Calculated properties

Compound; Space group; System; Theory; Remark; Log10 of the diffusivity in m²/s (100 °C); Log10 of the diffusivity in m²/s (400 °C); Log10 of the diffusivity in m²/s (800 °C); Activation energy of diffusion (Arrhenius slope at 400 °C) [eV]; Log10 of the diffusion prefactor D0 in m²/s (400 °C)
trigonal Ni2Al3; P-3m1; S_i diffusion, S replacing Ni at rest, the Ni atom expelled, D along [001] (slowest direction); PBEsol + harmonic transition-state theory on rescaled r2SCAN geometries and vibrations; "not checked against measurements; the lowest interstitial has a host atom off its site, which may take a high barrier to reach; in the undisturbed crystal it would dissolve less, bind to vacancies more strongly and perhaps move faster; one saddle of the network is mostly a move of host atoms, with an assumed prefactor; reaching this path from the most stable site may cost more"; -42.6; -26.3; -18.8; 2.71; -6.1